DFT results

* Mg$_3$CdTe$_4$ (P$\bar{4}$3m, cubic), Y at the Cd position, ordered alloy: r2SCAN+rVV10 distance from the Y atom to its nearest neighbour, Te (charge 0) 2.98 Å, displacement of the Y atom from the lattice site (charge 0) 0.01 Å